DFT results

At the HSE06 on r²SCAN geometries level, an O atom (bonded to 1 In and 2 Ga; 3.27 Å from the defect) at an O vacancy holding one H (charge +1; as H on metal; the missing O was bonded to 3 In and 1 Zn; nearest metals Zn at 1.9 Å, In at 2.0 Å, In at 2.4 Å, In at 2.4 Å and Ga at 3.5 Å) in am-InGaZnO₄ (remark: such values missed their lab check; a learned potential made the glass) shows a quadrupole coupling C_Q of ¹⁷O of 4.36 MHz.